Simulation summary

Crystal & Space group & System & Functional & Density of states within about 0.4 eV of the Fermi energy [states/eV per atom] \\
\hline
Ca$_3$Au$_4$Sn & #166 & - & r²SCAN+rVV10 & 0.370 \\
Ba$_2$CaAu & #160 & - & MS-PBEl & 1.075 \\
WCu$_4$ & #6 & neutral antisite Cu on the W sublattice (14-fold site), 30-atom supercell & vdW-DF-cx & 0.538 \\
VCo$_3$ & #221 & - & PBEsol & 1.013 \\
ordered Hf$_{0.5}$Zr$_{0.5}$Pt & #99 & - & WC & 0.828 \\
rocksalt ScSe & #225 & La dopant on a Sc site, 1 out of 16 & optB88-vdW & 0.689 \\
Nb$_4$N$_3$ & #69 & - & vdW-DF-cx & 0.401 \\
Mg$_2$La$_3$Ag & #123 & Zn dopant on an Ag site, 1 out of 4 & HSE06 & 0.864 \\